Calculated properties

## trigonal Cd3SnSTe3 in P3m1, no. 156
DFT-PBEsol results
heat of formation: -0.34 eV atom⁻¹

## tetragonal PdIrFe4Ge2 in P-4m2, no. 115
DFT-HSE06 results
remark: doubtful: it relaxed to a cell whose proportions differ from the given one's by over 8%
heat of formation: -0.23 eV atom⁻¹